First-principles data

| formula | space group | method | remark | energy relative to the composition-weighted average of Na₂CO₃ and Ag₂CO₃ in their P63/mmc forms [meV per atom] |
|---|---|---|---|---|
| NaAg3C2O6 | P-3m1 | MACE-MPA-0+D3(BJ) (machine-learned potential) | doubtful: the cell and its end members may not have kept one structure | -11.14 |